Computed values

RPBE on r2SCAN geometries run on TiSi in Pnma, #62, La diffusion via vacancies, substituting for Si, with an Si vacancy partner, cell setting b < c < a (remark: not checked against measurements; the host rearranges differently round the pair and the lone vacancy; in the lowest pair an atom of Ti has filled the Si vacancy and left its own site empty) finished: solute-vacancy binding energy (positive if they attract) = 2.10 eV
DFT (r2SCAN) run on Ti₂AlC in P6₃/mmc, #194, Be diffusion via vacancies, replacing aluminum, with an aluminum-site vacancy as its partner (remark: not checked against measurements) finished: solute-vacancy binding energy (positive if they attract) = 0.05 eV
PBEsol on r2SCAN geometries run on IrAl in Pm-3m, #221, Na diffusion via vacancies, replacing iridium, with an iridium-site vacancy as its partner (remark: not checked against measurements) finished: solute-vacancy binding energy (positive if they attract) = -0.01 eV
PBEsol on r2SCAN geometries run on HfB2 in P6/mmm, Al migration by the vacancy mechanism, on Hf's site, paired with a vacancy of Hf (remark: not checked against measurements; may not be converged with the cell's size) finished: solute-vacancy binding energy (positive if they attract) = -0.02 eV
optB86b-vdW on r2SCAN geometries run on OsAl in Pm-3m, #221, Mn diffusion via vacancies, replacing aluminum, with an aluminum-site vacancy as its partner (remark: not checked against measurements; in the lowest pair an atom of Os has filled the Al vacancy and left its own site empty) finished: solute-vacancy binding energy (positive if they attract) = 0.01 eV
DFT (r2SCAN) run on TaN in P-6m2, #187, Zn diffusion via vacancies, replacing nitrogen, with a nitrogen-site vacancy as its partner (remark: not checked against measurements; may not be converged with the cell's size) finished: solute-vacancy binding energy (positive if they attract) = 0.91 eV
RPBE on r2SCAN geometries run on RuSi in Pm-3m, #221, Y diffusion via vacancies, replacing ruthenium, with a ruthenium-site vacancy as its partner (remark: not checked against measurements; may not be converged with the cell's size; the host rearranges differently round the pair and the lone vacancy) finished: solute-vacancy binding energy (positive if they attract) = 0.49 eV
optB86b-vdW on r2SCAN geometries run on NiSi in Pnma, #62, La diffusion via vacancies, Si-site species + V_Si pair, cell setting with b < a < c (remark: not checked against measurements; may not be converged with the cell's size; the host rearranges differently round the pair and the lone vacancy) finished: solute-vacancy binding energy (positive if they attract) = 1.88 eV
optB86b-vdW on r2SCAN geometries run on MoSi₂ in I4/mmm, #139, Bi diffusion via vacancies, replacing silicon, with a silicon-site vacancy as its partner (remark: not checked against measurements; may not be converged with the cell's size) finished: solute-vacancy binding energy (positive if they attract) = 1.11 eV
PBEsol on r2SCAN geometries run on ZrC in Fm-3m, Ti migration by the vacancy mechanism, on Zr's site, paired with a vacancy of Zr (remark: not checked against measurements) finished: solute-vacancy binding energy (positive if they attract) = 0.60 eV
optB86b-vdW on r2SCAN geometries run on Mo2C in Pbcn, Ir migration by the vacancy mechanism, on Mo's site, paired with a vacancy of Mo, axes a < c < b (remark: not checked against measurements) finished: solute-vacancy binding energy (positive if they attract) = 0.44 eV
DFT (r2SCAN) run on NbB₂ in P6/mmm, #191, K diffusion via vacancies, replacing niobium, with a niobium-site vacancy as its partner (remark: not checked against measurements; the ideal crystal is unstable in this method) finished: solute-vacancy binding energy (positive if they attract) = 0.03 eV
optB86b-vdW on r2SCAN geometries run on IrSi in Pnma, #62, K diffusion via vacancies, Si-site species + V_Si pair, cell setting with b < a < c (remark: not checked against measurements; may not be converged with the cell's size; the host rearranges differently round the pair and the lone vacancy; in the lowest pair an atom of Ir has filled the Si vacancy and left its own site empty) finished: solute-vacancy binding energy (positive if they attract) = 2.32 eV
RPBE on r2SCAN geometries run on Ti₅Si₃ in P6₃/mcm, #193, vanadium diffusion via vacancies, replacing titanium, with a titanium-site vacancy as its partner (remark: not checked against measurements) finished: solute-vacancy binding energy (positive if they attract) = 0.02 eV
optB86b-vdW on r2SCAN geometries run on Ru₂Al₃ in I4/mmm, #139, Ti diffusion via vacancies, replacing aluminum, with an aluminum-site vacancy as its partner (remark: not checked against measurements; a lower, disordered structure isn't counted) finished: solute-vacancy binding energy (positive if they attract) = -0.02 eV
RPBE on r2SCAN geometries run on Mo₃Si in Pm-3n, #223, Zn diffusion via vacancies, replacing molybdenum, with a molybdenum-site vacancy as its partner (remark: not checked against measurements) finished: solute-vacancy binding energy (positive if they attract) = 0.67 eV
DFT (r2SCAN) run on Ta₂C in P-3m1, #164, K diffusion via vacancies, replacing tantalum, with a tantalum-site vacancy as its partner (remark: not checked against measurements) finished: solute-vacancy binding energy (positive if they attract) = 3.09 eV
DFT (r2SCAN) run on MoP in P-6m2, #187, Pt diffusion via vacancies, replacing phosphorus, with a phosphorus-site vacancy as its partner (remark: not checked against measurements) finished: solute-vacancy binding energy (positive if they attract) = 0.19 eV
PBEsol on r2SCAN geometries run on Pd2Si in P-62m, Ca migration by the vacancy mechanism, on Pd's site, paired with a vacancy of Pd (remark: not checked against measurements; the host rearranges differently round the pair and the lone vacancy) finished: solute-vacancy binding energy (positive if they attract) = 0.11 eV
PBEsol on r2SCAN geometries run on IrO2 in P42/mnm, Y migration by the vacancy mechanism, on Ir's site, paired with a vacancy of Ir (remark: not checked against measurements; a structure wasn't relaxed in its final electronic state) finished: solute-vacancy binding energy (positive if they attract) = 0.37 eV
DFT (r2SCAN) run on NbAl3 in I4/mmm, Re migration by the vacancy mechanism, starting from Re on Al's site and a vacancy of Al, whose lowest pair has Re moved to Nb's site (remark: not checked against measurements; the host rearranges differently round the pair and the lone vacancy) finished: solute-vacancy binding energy (positive if they attract) = 0.97 eV
RPBE on r2SCAN geometries run on Ti₂AlN in P6₃/mmc, #194, Re diffusion via vacancies, replacing aluminum, with an aluminum-site vacancy as its partner (remark: not checked against measurements) finished: solute-vacancy binding energy (positive if they attract) = 0.02 eV
DFT (r2SCAN) run on RuAl in Pm-3m, #221, Ta diffusion via vacancies, starting from Ta_Ru + V_Ru, lowest-energy pair with Ta moved to the Al site (remark: not checked against measurements; the host rearranges differently round the pair and the lone vacancy) finished: solute-vacancy binding energy (positive if they attract) = 0.81 eV
DFT (r2SCAN) run on TiAl₃ in I4/mmm, #139, Ir diffusion via vacancies, starting from Ir_Al + V_Al, lowest-energy pair with Ir moved to the Ti site (remark: not checked against measurements; the host rearranges differently round the pair and the lone vacancy) finished: solute-vacancy binding energy (positive if they attract) = 0.46 eV